Calculated properties

At the PBE0-D3(BJ)/SMD//B3LYP-D4 level, the aqueous cleavage of the Si-O bond of Si(OSiH3)3-OH (a cluster model of SiO2) by NH2O⁻ (3 further explicit waters, etchant at 1 mol/L, associative path) (remark: this method missed its lab check) shows a ΔG‡ at 25 °C (maximum rise in G from the reactants or any prior minimum) of 98.7 kJ/mol and a log10 k (Eyring, per bond, k in s⁻¹, 25 °C, 1 M etchant) of -4.5.

According to ωB97M-V/SMD//B3LYP-D4, the aqueous cleavage of the Si-N bond of Si(NH2)3-NHSiH3 (a cluster model of silicon nitride) by water (helped by H3PO4) (3 further explicit waters, etchant at 1 mol/L, an alternative to the lowest path found, associative path) (remark: this method missed its lab check; ωB97M-V's Si-N barriers are far below those from measured etch rates) has a ΔG‡ at 25 °C (maximum rise in G from the reactants or any prior minimum) of 35.9 kJ/mol.

According to PBE0-D3(BJ)/SMD//B3LYP-D4, the aqueous cleavage of the Si-O bond of Si(OH)3-OSi(CH3)3 (a cluster model of a silylated oxide or low-k film) by H3PO4 (3 further explicit waters, etchant at 1 mol/L, associative path) (remark: this method missed its lab check) has a ΔG‡ at 25 °C (maximum rise in G from the reactants or any prior minimum) of 73.3 kJ/mol and a log10 k (Eyring, per bond, k in s⁻¹, 25 °C, 1 M etchant) of -0.1.

According to r2SCAN-D4/SMD//B3LYP-D4, the aqueous oxidation of the SiHF-Si back bond at an edge site of an H-capped Si10 cluster modelling silicon (100), by H2O2 with HF (microsolvated with 3 more H2O, 1 mol/L etchant, pre-formed etchant complex, alternative route, oxidation in a single step) (remark: this method missed its lab check) has a ΔG‡ at 25 °C (maximum rise in G from the reactants or any prior minimum) of 53.7 kJ/mol.

At the ωB97M-V/C-PCM//B3LYP-D4 level, Si-N hydrolysis at SiF2-NH in the silicon nitride model ring SiF2NH(SiH2NH) (aq) (model with 3 extra explicit waters, reacting associatively in pure water) (remark: this method missed its lab check; ωB97M-V's Si-N barriers are far below those from measured etch rates) shows a ΔG‡ at 25 °C (maximum rise in G from the reactants or any prior minimum) of 34.1 kJ/mol and a decadic logarithm of the Eyring–Polanyi rate per bond in s⁻¹ at 25 °C in neat water of 6.8.

According to DLPNO-CCSD(T)/CBS//B3LYP-D4 plus ωB97M-V/SMD solvation, H2F3⁻-mediated Si–N bond breaking in the Si(NH2)2(OH)-NH2 cluster model of silicon nitride in water (3 additional explicit H₂O, etchant at 1 mol L⁻¹, associative reaction path) (remark: this method missed its lab check; ωB97M-V's Si-N barriers are far below those from measured etch rates) has a Gibbs energy of activation at 25 °C taken as the largest increase from the reactants or any preceding minimum on or off the reaction path of 27.3 kJ/mol and a log10 k (Eyring, per bond, k in s⁻¹, 25 °C, 1 M etchant) of 8.0.

According to r2SCAN-D4/SMD//B3LYP-D4, aqueous etching of the B–O linkage of the cluster BF2-OSi(OH)3, modelling borosilicate glass, by two HF molecules (3 additional explicit water molecules, 1 M preassociated etchant, alternative associative pathway, not the lowest path found) (remark: this method missed its lab check; rough, as a constrained structure stands in for a saddle) has a ΔG‡ at 25 °C (maximum rise in G from the reactants or any prior minimum) of 85.5 kJ/mol.

According to ωB97M-V/C-PCM//B3LYP-D4, aqueous Si-O bond scission in Si(CH3)2(OH)-OSiH3 (low-k OSG cluster model) by 2 HF (3 additional explicit water molecules, 1 M preassociated etchant, associative pathway) (remark: this method missed its lab check) has a ΔG‡ at 25 °C (maximum rise in G from the reactants or any prior minimum) of 80.5 kJ/mol and a log10 of the per-bond transition state theory rate in s⁻¹ at 25 °C with 1 M preformed etchant complex of -1.3.

At the ωB97M-V/C-PCM//B3LYP-D4 level, HCl-driven scission of the Ge–O bond of Ge(GeH3)3–OGeH3, a cluster model of native germanium oxide, in aqueous solution (direct reaction with 1 molar preassociated etchant, no adduct formed, 3 added explicit waters, not the lowest path identified) (remark: this method missed its lab check) shows a ΔG‡ at 25 °C (maximum rise in G from the reactants or any prior minimum) of 29.4 kJ/mol.

At the PBE0-D3(BJ)/SMD//B3LYP-D4 level, the aqueous cleavage of the Al-O bond of Al(OH)2(H2O)-OSi(OH)3 (a cluster model of a silicate of Al) by OH⁻ (3 further explicit waters, etchant at 1 mol/L, hydrolysis) (remark: this method missed its lab check; the metal has fewer neighbors than in many solids, so may react far more easily than its film; the metal may hold too few waters; ωB97M-V's barriers on metals are below measured ones; forms with a further bridge, which can be much lower, were left out) shows a ΔG‡ at 25 °C (maximum rise in G from the reactants or any prior minimum) of 58.6 kJ/mol and a log10 k (Eyring, per bond, k in s⁻¹, 25 °C, 1 M etchant) of 2.5.

At the r2SCAN-D4/SMD//B3LYP-D4 level, the aqueous cleavage of the Si-O bond of SiH2(SiH3)-OH (a cluster model of silicon) by acid hydrolysis with H3O⁺ (3 additional explicit H₂O, etchant at 1 mol L⁻¹, associative reaction path) (remark: this method missed its lab check; probably too high, as the hydronium must stay beside the bond) shows a ΔG‡ at 25 °C (maximum rise in G from the reactants or any prior minimum) of 49.6 kJ/mol and a log10 k (Eyring, per bond, k in s⁻¹, 25 °C, 1 M etchant) of 4.1.

According to PBE0-D3(BJ)/SMD//B3LYP-D4, the Si–F cleavage reaction of Si(OH)3-F with OH⁻ in water (4 additional explicit H₂O, etchant at 1 mol L⁻¹, associative reaction path) (remark: this method missed its lab check) has a ΔG‡ at 25 °C (maximum rise in G from the reactants or any prior minimum) of 47.2 kJ/mol and a log10 k (Eyring, per bond, k in s⁻¹, 25 °C, 1 M etchant) of 4.5.

According to PBE0-D3(BJ)/SMD//B3LYP-D4, HCl-mediated aqueous cleavage of the Hf-O bond, doped/mixed HfO2 cluster model Hf(OH)3-OAl(OH)2(H2O) (direct mechanism with no adduct intermediate, 3 additional explicit waters, preformed etchant complex at 1 mol/L) (remark: this method missed its lab check; the metal has fewer neighbors than in many solids, so may react far more easily than its film; the metal may hold too few waters; ωB97M-V's barriers on metals are below measured ones; forms with a further bridge, which can be much lower, were left out) has a Gibbs energy of activation at 25 °C taken as the largest increase from the reactants or any preceding minimum on or off the reaction path of 63.1 kJ/mol and a log10 of the per-bond transition state theory rate in s⁻¹ at 25 °C with 1 M preformed etchant complex of 1.7.

According to r2SCAN-D4/SMD//B3LYP-D4, the oxidation of the Ge–H bond in the SiGe cluster model GeH(SiH3)F–H by H2O2 in aqueous solution (with 3 extra explicit solvent waters and 1 molar etchant, an alternative (concerted oxidation) to the lowest-lying pathway found) (remark: this method missed its lab check; ωB97M-V's barriers for Ge and SiGe are far above those from measured etch rates) has a ΔG‡ at 25 °C (maximum rise in G from the reactants or any prior minimum) of 103.5 kJ/mol.

According to ωB97M-V/SMD//B3LYP-D4, the aqueous oxidation of the Si-Sn bond of SiH3-SnH3 (a cluster model of SiGeSn) by HO2⁻ (3 further explicit waters, etchant at 1 mol/L, multistep oxidation) (remark: this method missed its lab check) has a ΔG‡ at 25 °C (maximum rise in G from the reactants or any prior minimum) of 35.7 kJ/mol and a log10 k (Eyring, per bond, k in s⁻¹, 25 °C, 1 M etchant) of 6.5.

According to DLPNO-CCSD(T)/CBS//B3LYP-D4 plus ωB97M-V/SMD solvation, the aqueous cleavage of the Si-O bond of SiH(SiH3)2-OH (a cluster model of silicon) by water (3 further explicit waters, in pure water, an alternative to the lowest path found, associative path) (remark: this method missed its lab check) has a ΔG‡ at 25 °C (maximum rise in G from the reactants or any prior minimum) of 107.8 kJ/mol.

According to ωB97M-V/SMD//B3LYP-D4, the aqueous cleavage of the Ge-F bond of Ge(OH)3-F by HF with H3O⁺ (3 further explicit waters, etchant at 1 mol/L, its parts already together, an alternative to the lowest path found, associative path) (remark: this method missed its lab check) has a ΔG‡ at 25 °C (maximum rise in G from the reactants or any prior minimum) of 39.5 kJ/mol.

At the r2SCAN-D4/SMD//B3LYP-D4 level, the Si-Si bond of Si(OH)2-Si on an edge of an H-terminated ten-atom silicon cluster (a (100) surface model), oxidized by H2O2 in the presence of F⁻ in water (stepwise oxidation by 1 molar preassociated etchant with 3 added explicit waters) (remark: this method missed its lab check) shows a ΔG‡ at 25 °C (maximum rise in G from the reactants or any prior minimum) of 40.6 kJ/mol and a log10 of the per-bond transition state theory rate in s⁻¹ at 25 °C with 1 M preformed etchant complex of 5.7.

According to ωB97M-V/SMD//B3LYP-D4, the aqueous cleavage of the Si-Si bond of SiH(OSiH3)2-SiH3 (a cluster model of silicon's native oxide) by F⁻ with NH4⁺ (3 additional explicit water molecules, 1 M preassociated etchant, associative pathway) (remark: this method missed its lab check; B3LYP-D4 and ωB97M-V disagree, so the saddle may be misplaced) has a ΔG‡ at 25 °C (maximum rise in G from the reactants or any prior minimum) of 55.5 kJ/mol and a log10 of the per-bond transition state theory rate in s⁻¹ at 25 °C with 1 M preformed etchant complex of 3.1.

At the PBE0-D3(BJ)/SMD//B3LYP-D4 level, F⁻ attack on B(OH)2–OSi(OH)3 with B–O bond rupture in water (molecular model of borosilicate glass) (6 additional explicit H₂O, etchant at 1 mol L⁻¹, associative reaction path) (remark: this method missed its lab check) shows a ΔG‡ at 25 °C (maximum rise in G from the reactants or any prior minimum) of 54.4 kJ/mol and a log10 k (Eyring, per bond, k in s⁻¹, 25 °C, 1 M etchant) of 3.3.

According to ωB97M-V/C-PCM//B3LYP-D4, the breaking of the Si-O bond in a cluster model of SiO2, SiF3-OSiH3, on reaction with OH⁻ in the aqueous phase (6 extra explicit H2O, [etchant] = 1 M, associative alternative to the lowest pathway found) (remark: this method missed its lab check; rough, as a constrained structure stands in for a saddle) has a ΔG‡ at 25 °C (maximum rise in G from the reactants or any prior minimum) of 55.2 kJ/mol.

At the ωB97M-V/C-PCM//B3LYP-D4 level, the Si(OSiH3)(NH2)2-NHSiH3 + H2PO4⁻ reaction in water (Si–N cleavage, silicon oxynitride cluster model) (3 additional explicit H₂O, etchant at 1 mol L⁻¹, associative reaction path) (remark: this method missed its lab check; ωB97M-V's Si-N barriers are far below those from measured etch rates) shows a ΔG‡ at 25 °C (maximum rise in G from the reactants or any prior minimum) of 42.7 kJ/mol and a log10 k (Eyring, per bond, k in s⁻¹, 25 °C, 1 M etchant) of 5.3.

At the ωB97M-V/C-PCM//B3LYP-D4 level, the aqueous-phase reaction of H2O with GeH2(GeH3)-GeH3 (Ge cluster model) that breaks the Ge-Ge bond (alt. to lowest path found, direct mechanism with no adduct intermediate, pure H₂O, 6 additional explicit H₂O) (remark: this method missed its lab check; ωB97M-V's barriers for Ge and SiGe are far above those from measured etch rates) shows a ΔG‡ at 25 °C (maximum rise in G from the reactants or any prior minimum) of 190.9 kJ/mol.

At the ωB97M-V/C-PCM//B3LYP-D4 level, the Si-H cleavage step SiF3-H + HF + H3O⁺ in water (3 additional explicit water molecules, 1 M preassociated etchant, alternative associative pathway, not the lowest path found) (remark: this method missed its lab check) shows a ΔG‡ at 25 °C (maximum rise in G from the reactants or any prior minimum) of 86.7 kJ/mol.